{"compound": "rhombohedral AsAt3", "space_group": "R-3, #148", "method": "PET-MAD-S 1.6+D3(BJ) (machine-learned potential)", "shear modulus (Hill average) [GPa]": 6.85, "Young's modulus (Hill average) [GPa]": 16.85, "elastic constant C11 [GPa]": 23.14, "elastic constant C12 [GPa]": 6.14, "elastic constant C13 [GPa]": 4.87, "elastic constant C33 [GPa]": 16.66}
{"compound": "rhombohedral In6TeS12", "space_group": "R-3, #148", "method": "r2SCAN", "remark": "doubtful: it relaxed to a cell whose proportions differ from the given one's by over 8%", "volume [Å³/atom]": 24.8}
{"compound": "PtGeS", "space_group": "Pca21", "method": "LDA", "calculated band gap [eV]": 0.74}
{"compound": "KYIn2I6", "space_group": "R3", "method": "PBEsol", "formation energy [eV/atom]": -1.19}
{"compound": "tetragonal MgHf2Rh", "space_group": "P4mm, #99", "system": "at 6 GPa", "method": "optB86b-vdW", "density of states within about 0.2 eV of the Fermi level [states/eV per atom]": 0.429, "mean Fermi velocity [10⁵ m/s]": 4.318}
{"compound": "W2GaC", "space_group": "R3m", "system": "+2.4% biaxial strain in the (0001) plane", "method": "optB86b-vdW", "density of states within about 0.2 eV of the Fermi level [states/eV per atom]": 0.592, "mean Fermi velocity [10⁵ m/s]": 4.900}
{"compound": "rhombohedral TiVC2", "space_group": "R-3m, #166", "method": "LAK", "volume [Å³/atom]": 9.7}
{"compound": "rhombohedral BaInPdCd", "space_group": "R3m, #160", "method": "GAM", "formation energy [eV/atom]": -0.26}
{"compound": "triclinic Cu2Hg2Sc2TeS5", "space_group": "P1, #1", "method": "HSE06", "remark": "without LO-TO splitting", "highest zone-center phonon frequency [cm-1]": 357}
{"compound": "cubic Mg2NiZn", "space_group": "Fm-3m, #225", "method": "PBEsol", "formation energy [eV/atom]": -0.08}
{"compound": "orthorhombic Mg2ZnIn", "space_group": "Cmmm, #65", "method": "r2SCAN+rVV10", "volume [Å³/atom]": 20.0}
{"compound": "Zr2C", "space_group": "P-3m1", "system": "on the lattice of Ta2C", "method": "PBEsol", "density of states within about 0.2 eV of the Fermi level [states/eV per atom]": 0.718, "mean Fermi velocity [10⁵ m/s]": 3.532, "Drude plasma energy (mean over directions) [eV]": 4.602, "Drude plasma energy (in the basal plane) [eV]": 4.677, "Drude plasma energy (along c) [eV]": 4.450, "resistivity times mean free path, ρλ (mean over directions) [10⁻¹⁶ Ω m²]": 9.313}
{"compound": "LiIBr2", "space_group": "P63/mmc", "method": "SevenNet-l3i5 (machine-learned potential)", "formation energy [eV/atom]": -0.90}
{"compound": "Ta4Au", "space_group": "I4/m", "system": "+2% biaxial strain in the (110) plane, other dimensions held", "method": "r2SCAN", "calculated band gap [eV]": 0.00}
{"compound": "tetragonal Ba3Li2Zn", "space_group": "P4/mmm, #123", "method": "HISS+SOC", "calculated band gap [eV]": 0.00}
{"compound": "orthorhombic SrNiRuSiGe", "space_group": "C222_1, #20", "method": "vdW-DF-cx", "calculated band gap [eV]": 0.00}
{"compound": "cubic As4SiS8", "space_group": "F-43m, #216", "system": "at 2 GPa", "method": "r2SCAN+D4", "remark": "without LO-TO splitting", "highest zone-center phonon frequency [cm-1]": 494}
{"compound": "La2YHf", "space_group": "Pmmm", "method": "AM05", "volume [Å³/atom]": 29.6}
{"compound": "HgNO2", "space_group": "P21/c", "method": "PET-MAD-S 1.6+D3(BJ) (machine-learned potential)", "volume [Å³/atom]": 16.9}
{"compound": "orthorhombic Sc4AsTe3", "space_group": "Cmmm, #65", "system": "on the lattice of La4AsTe3", "method": "PBEsol", "density of states within about 0.2 eV of the Fermi level [states/eV per atom]": 0.820}
{"compound": "Pb2CdS2Se", "space_group": "P3m1", "method": "HSE12", "volume [Å³/atom]": 25.2}
{"compound": "orthorhombic Ti4Ru3Ag", "space_group": "Pmmm, #47", "method": "r2SCAN", "volume [Å³/atom]": 15.0}
{"compound": "monoclinic YZrP2", "space_group": "C2/m, #12", "method": "PBEsol", "volume [Å³/atom]": 19.7}
{"compound": "orthorhombic Ba2MnO3", "space_group": "Immm, #71", "system": "on the lattice of Sr2MnO3", "method": "PBEsol", "net magnetic moment [μB/atom]": 0.50}